DFT results

BiSi2O4 (space group R32) by r2SCAN+rVV10 => formation energy -2.54 eV/atom
Cu$_{3}$AsP (space group P$\bar{3}$m1, #164) by r2SCAN+rVV10 => formation energy -0.06 eV/atom
Ta$_{3}$W (space group Pm$\bar{3}$n, #223), (110) face by r2SCAN => surface energy 2.81 J/m2
MgNiCr$_{4}$S$_{8}$ (space group I$\bar{4}$m2, #119), (112) face by r2SCAN => surface energy 0.97 J/m2
NbN$_{2}$ (space group P4/mmm, #123) by r2SCAN => volume 11.8 Å³/atom
MnFe$_{3}$ScIn$_{3}$O$_{12}$ (space group Pmma, #51) by r2SCAN+U+rVV10 => formation energy -2.09 eV/atom
SrNbWTe$_{5}$ (space group P4/nbm, #125) by r2SCAN => calculated band gap 0.00 eV
Ca$_{3}$AlAs$_{3}$ (space group Pnma, #62) by r2SCAN => volume 24.6 Å³/atom
YTiBO$_{5}$ (space group P$\bar{1}$, #2), without spin polarization by r2SCAN => calculated band gap 3.15 eV
CaSi$_{10}$N$_{14}$ (space group P3m1, #156) by r2SCAN => net magnetic moment 0.00 μB/atom
tetradymite-type Sb$_{2}$Te$_{2}$Se (space group R$\bar{3}$m, #166), (0001) face by r2SCAN+D4 => ionization energy 4.97 eV
Fe$_{5}$NiRh$_{3}$Ga (space group Amm2, #38), double counting: fixed, bands: pbesol, kelvin: 600 by PBEsol+DMFT at 600 K with a fixed double counting => magnetic ions' share of the states at the poorer edge of the gap by DMFT, taken as 0 if there is no gap or a wide band sets it 0.00 %, mean lasting moment of the Fe atoms by DMFT 2.55 μB
SmS (space group Fm-3m), (100) surface by PBEsol => surface energy 0.66 J/m2
BaIr$_{5}$B$_{3}$ (space group Fmmm, #69) by r2SCAN => volume 15.5 Å³/atom
Os$_{3}$O$_{5}$(OH) (space group Pmn2$_{1}$, #31) by r2SCAN => shear modulus 90 GPa, Young's modulus 240 GPa
Co$_{2}$BPSe$_{6}$ (space group Pmn2$_{1}$, #31) by r2SCAN+rVV10 => largest atomic moment 1.48 μB, magnetisation 0.00 T, size of the spin polarisation at Fermi level 0.00 %, lead of parallel spins over the best other order -29 meV per magnetic atom